When one impact of a neutral 5 eV Cl atom on initially bare Si(100), with buckled dimers (p(2×2)), after adding 13.5 F per nm² (incident along the normal, aimed at a point 0.1 Å from the highest Si atom, on a line that passes 1.30 Å from F 0.8 Å above the top and 1.50 Å from F 0.6 Å above the top, slab at 0 K) is calculated with RPBE on r2SCAN geometries (remark: not checked against measurements; one trajectory, not a mean), the lasting energy change of the relaxed slab holding the Cl and whatever left it, at rest, relative to the untouched slab and the free projectile is -1.79 eV.